DFT results

Task: estimate the DFT (PBEsol) result for a neutral Pt-site vacancy (VPt) (10-fold site) in LaPt3Sn (P4mm, No. 99) (vs. pure elements, 30 atoms/cell).
Answer: ΔEf 1.66 eV

Q: What does r2SCAN meta-GGA give for Ta6VFe (I4/mmm, No. 139)?
A: The unit-cell edge length a is 4.493 Å, the c-axis lattice parameter is 13.00 Å, the mass per unit volume is 15.09 g/cm³, the mean nearest-neighbour (NN) spacing is 2.735 Å and the shortest interatomic distance is 2.709 Å.